Calculated properties

| Crystal | Symmetry | Method | Heat of formation [eV atom⁻¹] |
|---|---|---|---|
| Ag1 Li23 Nb8 O32 | Cm, No. 8 | HSE06 | -2.4 |